Simulation summary

Task: estimate the r2SCAN+SOC result for Ge at the As position (GeAs) in ordered AlP0.5As0.5 (space group P-6m2, No. 187) (sublattice concentration 1/9).
Answer: density of states within about 0.4 eV of the Fermi energy 0.191 states/eV per atom

Q: What does TASK give for Bi substituting for Mg in wurtzite MgSe (space group P63mc) (1 in 24)?
A: The cell spin magnetic moment is 0.981 μ_B and the maximum local spin moment is 0.445 μ_B.